Simulation summary

transition-state theory on optB88-vdW//r²SCAN+rVV10 (no better than guessing on published processes) gives the initial uptake of AlCl3 after the inhibitor (dimethylamino)trimethylsilane (100 Pa; a layer with a one-molecule gap in each cell wherever it stays) on bare W(110) versus amorphous Si3N4 with 4.3 NH2 and 4.3 NH per nm² (precursor at 10 Pa) (remark: r2SCAN+rVV10 missed its lab check on sticking probabilities; first steps on ideal surfaces, not a film's selectivity; one patch of a glass that a learned potential made; the slab has a lower form; this approach missed its lab check on selectivity; uptake on Si3N4 may be too high; uptake on W(110) may be too high) a log10(R_W(110)/R_Si3N4) for uptake at 150 °C of 0.0, a log10(R_W(110)/R_Si3N4) for uptake at 250 °C of 0.0 and a log10(R_W(110)/R_Si3N4) for uptake at 350 °C of 0.0.
binary-encounter-Bethe (BEB) theory on Hartree-Fock orbitals with an ωB97M-V threshold predicts that gaseous InH(NH2) (name: amidohydridoindium) (remark: not checked against measurements) has an electron collisional ionisation rate coefficient in a Maxwellian plasma with kT_e = 2 eV of 5e-16 m³/s, an electron collisional ionisation rate coefficient in a Maxwellian plasma with kT_e = 3 eV of 2.8e-15 m³/s, an electron collisional ionisation rate coefficient in a Maxwellian plasma with kT_e = 5 eV of 1.4e-14 m³/s and an electron collisional ionisation rate coefficient in a Maxwellian plasma with kT_e = 10 eV of 5.9e-14 m³/s.
rev-vdW-DF2 predicts that CCHCHC(ads) → 2 CHC(ads) on Ru(10-15) (remark: not checked against measurements) has a ΔE_r (each adsorbed species calculated separately) of -0.54 eV.
r²SCAN+rVV10 gives polar orthorhombic (Pca21) ZrO2 with Ga on 6.25% of the cation sites and compensating vacancies on 1.56% of the O sites (stress-free, one quasi-random Zr30Ga2O63 cell, lowest unconstrained path found for polarization reversal in 32 formula units) a volume per cation at the transition state of 33.88 Å3 and a computed bandgap (at the transition state) of 4.0 eV.
r2SCAN gives wurtzite AlN with Sc on 41.7% of the cation sites ((0001) film at 0% biaxial strain, one quasi-random Al28Sc20N48 cell, lowest unconstrained path found for polarization reversal in 48 formula units) (remark: not checked against measurements) a transition-state energy for polarization switching, relative to the initial polar state of 55.3 meV per formula unit.
r²SCAN on r²SCAN+rVV10 geometries gives intact adsorbed HNMe2 on clean (100) surface of TiN (coverage 0.86 per nm²) a surface work function in the presence of the adsorbate of 2.16 eV.
r2SCAN predicts that Ir on Si's site in 4H-SiC [P63mc] (on the 2b site with 4 C neighbours at a mean 1.89 Å) has a Bader charge of the Ir atom in charge state +1 of 0.65 e, a Bader charge of the Ir atom in charge state 0 of 0.54 e, a Bader charge of the Ir atom in charge state -1 of 0.40 e and a Bader charge of the Ir atom in charge state -2 of 0.26 e.
ωB97M-V//ωB97X-D3(BJ) gives the gas-phase dissociative electron attachment e⁻ + FeCpMe(CO) → FeCp(CO)⁻ + CH3 (remark: not checked against measurements; spin-contaminated) a 0 K thermochemical limit for the reaction of 1.34 eV.
r²SCAN+rVV10 predicts that HfCl4 adsorbed on a full inhibitor layer of bis(dimethylamino)dimethylsilane (bound by SiMe2(NMe2)2 → SiC6H17N2* + ½ H2; 2.0 per nm²), less one molecule per cell, on bare Mo(110) (1.54 nm² cell) has a shortest Cl–Mo distance between the molecule and the surface (Cl in the molecule, Mo in the surface) of 2.62 Å, a shortest Hf–Mo distance between the molecule and the surface (Hf in the molecule, Mo in the surface) of 2.83 Å, a height of the precursor Hf atom above the topmost heavy atom of the undisturbed layer of -2.2 Å and a net Bader charge of the adsorbed molecule of -0.90 e.
PBEsol on r²SCAN+rVV10 geometries predicts that a shorted capacitor of polar (Pca21) Hf0.5Zr0.5O2 (111) between Rh(111) electrodes (8 cation planes thick, ordered alloy, fcc Rh strained to fit the film, abrupt single-domain model, polarization counted from cubic fluorite) (remark: not checked against measurements) has an out-of-plane electric field in the film (negative when opposite to the polarization) of 0.5 MV/cm.
r²SCAN+rVV10 predicts that atomic O adsorbed on bare diamond(100), with symmetric dimers (2×1) (coverage 0.99 per nm²) has a Bader net charge on the adsorbed molecule or its fragments of -0.89 e, a ΔE_vac on adsorption of 0.04 eV and an adsorbate magnetic moment, Hirshfeld spin analysis, magnitude of 0.00 μ_B.
ωB97M-V//ωB97X-D3(BJ) predicts that gaseous Ti(NH2)(NMe2)2 (name: amidobis(dimethylamido)titanium) (remark: not checked against measurements) has a vertical ionization potential of 6.12 eV and a first adiabatic ionization energy of 5.94 eV.
ωB97M-V/SMD//B3LYP-D4 gives water attack on the SiN_x model cluster Si(OH)3-NHSiH3 in the aqueous phase with rupture of the Si–N bond (3 further explicit waters, in pure water, associative path) (remark: this method missed its lab check) an electronic energy ΔE of the prereaction complex referenced to the free reactants of -41.2 kJ/mol, an electronic energy of the first transition structure (Si–O formation accompanied by 2 H transfers) measured from the reactants at infinite separation of 35.7 kJ/mol, an electronic energy of INT (adduct) relative to infinitely separated reactants of -39.4 kJ/mol, a ΔE_elec of the Si–N bond-breaking transition state TS2 vs. separated reactants of -32.9 kJ/mol and an electronic energy of the post-reactive complex measured from the reactants at infinite separation of -70.0 kJ/mol.
r2SCAN gives cubic Sc4Ru7Ge6 (scandium ruthenium germanide) [Im-3m] (r2SCAN structure) a ballistic conductance per unit area across the (001) plane of 0.304 ×10¹⁵ S/m², a ballistic conductance per unit area across the (110) plane of 0.308 ×10¹⁵ S/m² and a ballistic conductance per unit area across the (111) plane of 0.310 ×10¹⁵ S/m².
r2SCAN gives an O atom (bonded to 1 Ga and 3 Zn; 3.62 Å from the defect) at interstitial H (charge -1; as H on metal; nearest metals Zn at 1.6 Å, Zn at 1.7 Å, Zn at 2.7 Å, Zn at 3.0 Å and Zn at 3.0 Å) in amorphous InGaZnO_x (In/Ga/Zn molar ratio 1/3/6) (remark: not checked against measurements; a learned potential made the glass; usually not the lowest form at this charge; without the cell's charged background, about 0.2 eV higher per unit of positive charge; with the core hole its sign may differ) an initial-state O 1s core-level binding energy shift relative to the O average in the defect-free film of 0.18 eV and a ΔE_B(O 1s, initial state) with respect to the same site in the defect-free cell of -0.11 eV.
ωB97M-V//ωB97X-D3(BJ) predicts that the gas-phase dissociation SiMe3(NHSiMe3)⁺ → SiMe3 + NHSiMe3⁺ (rearranged) (remark: not checked against measurements) has an E_diss at 0 K of 2.36 eV.
LAK on r²SCAN geometries predicts that an O atom (bonded to 2 In, 1 Ga and 1 Zn; to 1 In, 1 Ga and 1 Zn without the defect; 3.75 Å from the defect) at interstitial H (charge -1; as a hydroxyl; nearest metals Zn at 2.5 Å, Ga at 2.5 Å, In at 2.6 Å, In at 2.7 Å and Zn at 3.0 Å) in low-density amorphous InGaZnO4 (5.24 g/cm³) (remark: such values missed their lab check; a learned potential made the glass; metals trap two of the electrons, and in HSE06 such forms are almost never as stable as charge +1; includes a lasting rearrangement of the glass) has a ¹⁷O QCC (C_Q) of -2.64 MHz.
rev-vdW-DF2 gives atomic oxygen adsorbed on the silicon-terminated (111) surface of C54-phase TiSi2 precovered with 13.2 silicon atoms per square nanometer (1.36 nm² cell) (remark: this method missed its lab check on clean surfaces; the search may have missed a lower arrangement of the layer) a formation energy referenced to gas-phase H2O and H2 of -0.92 eV and a ΔΔE_ads vs. clean surface (positive = weaker binding) of 0.19 eV.
HSE06 on r²SCAN+rVV10 geometries predicts that wurtzite GaN with Sc on 37.5% of the cation sites (stress-free, one quasi-random Ga30Sc18N48 cell) (remark: this method missed its lab check) has a computed bandgap (counting any defect levels) of 3.8 eV.
PBEsol ΔSCF on r²SCAN geometries predicts that S on Si's site next to interstitial F in diamond cubic Si [Fd-3m] (charge +1, atom: Si with 1 S at 2.30 Å and 3 Si at 2.34 to 2.37 Å, 2.3 Å from the defect) (remark: such values missed their lab check; one k-point can split like atoms by about 0.3 eV; the frozen core may make Si's shifts 10 to 20% too large) has a Si 2p XPS chemical shift relative to the defect-free host of 0.94 eV.
LDA predicts that monoclinic (P21/c) Hf0.5Zr0.5O2 with Mg on 3.12% of the cation sites and compensating vacancies on 1.56% of the O sites (clamped to the polar phase's (001) plane at -2% biaxial strain, in its own lowest orientation, one quasi-random Zr16Hf15MgO63 cell) (remark: not checked against measurements) has a smallest of the three pseudocubic lattice parameters of 4.896 Å, an intermediate pseudocubic lattice parameter of 5.084 Å and a max(a_pc, b_pc, c_pc) of 5.310 Å.
rev-vdW-DF2 gives the N-precovered (7.3 atoms/nm²) Si termination of tetragonal MoSi2(112) with one Cl adatom added (1.24 nm² cell) (remark: the surface itself rearranges; the layer has a lower arrangement that the search missed; may include a further rebuilding of the surface) a net adsorbate charge (Bader partitioning of the electron density) of -0.73 e, a change in work function due to adsorption of 0.29 eV and a maximum harmonic vibrational wavenumber of the adsorbate of 340 cm-1.
ωB97M-V/SMD//B3LYP-D4 with no outer waters predicts that aqueous [Pt(OH)2(H2O)4]²⁺ (octahedral, singlet) has a Wiberg index for the platinum–hydroxide bond of 0.64, a WBI_min(Pt–OH2) of 0.28 and a highest WBI among the Pt–H2O bonds of 0.41.
HSE06 predicts that monoclinic (P21/c) HfO2 with Al on 12.5% of the cation sites and compensating vacancies on 3.12% of the O sites, with the dopants clustered on neighbouring sites (stress-free, Hf28Al4O62 cell) (remark: not checked against measurements) has a computed bandgap (counting any defect levels) of 5.5 eV.
harmonic transition-state theory on rev-vdW-DF2 predicts that bond scission in Mo(NH2)Cl* to give MoCl* and NH2* on a β-Mo2N(001) slab terminated by Mo and N atoms (remark: this method missed its lab check on barriers; the program warned about an electronic state) has a log10(k_f/s⁻¹) at 200 °C of 1.6, a log10(k_f/s⁻¹) at 300 °C of 3.7 and a log10(k_f/s⁻¹) at 400 °C of 5.3.
r2SCAN gives InGaZnO4 (R3m) with Al on 6.25% of the Ga sites (7.7×10²⁰ cm⁻³) (crystal with Ga and Zn in separate layers, periodic array of neutral dopants, at the undoped r2SCAN lattice) (remark: not checked against measurements) a ⟨Δa/a⟩ expected on full cell relaxation of -0.095 %, a c-axis lattice strain upon cell relaxation of -0.039 %, a lattice strain ε_⊥c for an unconstrained cell of -0.123 %, a fractional lattice constant change divided by dopant number density of -1.24 Å3 and a computed ΔE_g from dopant-induced strain only of 0.010 eV.
PBEsol on rescaled r²SCAN geometries gives B bound to the Rh vacancy in orthorhombic RhSi (rhodium silicide) [Pnma] (B next to 3 Si and 2 Rh) (remark: not checked against measurements) a vacancy trapping energy of interstitial boron neglecting zero-point energy (positive when trapping is favorable) of 0.53 eV and a trapping energy of interstitial boron at the vacancy (positive if trapping is favourable, including r2SCAN zero-point energy) of 0.53 eV.
r²SCAN + SOC predicts that tetragonal Lu-Cu-In compound Lu2Cu2In [P4/mbm] (r2SCAN structure) has an average carrier speed at the Fermi level of 4.96 ×10⁵ m/s.
DD-PBE0 on HSE06 geometries gives interstitial H next to interstitial H in rutile TiO2 [P42/mnm] (charge +1, spin 1/2, about C1 symmetry, nucleus: O with 3 Ti at 1.87 to 2.03 Å, 2.03 Å from the atom with the most spin) (remark: this charge is never the stable one) an isotropic ¹⁷O HFCC of 5.36 MHz, an anisotropic ¹⁷O hyperfine coupling constant b (A∥ = a + 2b) of -2.58 MHz and a Voronoi spin population of the atom of 0.013 electrons.
ωB97M-V/SMD//B3LYP-D4 with 12 explicit outer waters gives the aqueous equilibrium [Fe(H2O)6]³⁺ + C6H5O7³⁻ ⇌ [Fe(C6H5O7)(H2O)3] + 3 H2O (ligand, in any protonation state: citrate) (remark: this method missed its lab check; the method's mean absolute error on like measurements is 1.8 log units) a base-10 logarithm of the binding constant K at 25 °C of 16.3 and a standard reaction Gibbs energy at 25 °C of -93.1 kJ/mol.
PBEsol on rescaled r²SCAN geometries predicts that a substrate-free layer, 0.21 nm thick, parallel to the (100) plane of orthorhombic Cu-Al compound Cu3Al [Pmmn] (with the a axis shorter than b, 1 atomic layer) (remark: this method missed its lab check on elements' work functions; may not be converged in k-points) has a work function Φ of 4.47 eV.
optB88-vdW//rev-vdW-DF2 predicts that Si-terminated TiSi(210) (lattice constants b < c < a) with adsorbed CH3Br (remark: the same calculation in rev-vdW-DF2 missed its lab check on binding energies) has a harmonic free energy of adsorption at 10 Pa and 200 °C of 0.28 eV, a harmonic free energy of adsorption at 10 Pa and 300 °C of 0.50 eV and a harmonic free energy of adsorption at 10 Pa and 400 °C of 0.72 eV.